DFT results

formula & space group & functional & remark & highest phonon wavenumber at q = 0 (without LO–TO splitting) [cm^-1] \\
\hline
VFe2Al & Fm-3m & r²SCAN & without LO-TO splitting & 393 \\